Simulation summary

r²SCAN predicts that AgZn2AlTe4 in I-42m has a band gap's slope at 300 K (by vibrations at a fixed lattice) of -0.25 meV/K, a band gap's zero point shift (by vibrations at a fixed lattice) of -37 meV and a band gap's shift at 300 K (by vibrations at a fixed lattice) of -93 meV.

r²SCAN gives HgP2 in R3m, no. 160 a band gap's slope at 300 K (by vibrations at a fixed lattice) of -0.61 meV/K, a band gap's zero point shift (by vibrations at a fixed lattice) of -62 meV and a band gap's shift at 300 K (by vibrations at a fixed lattice) of -214 meV.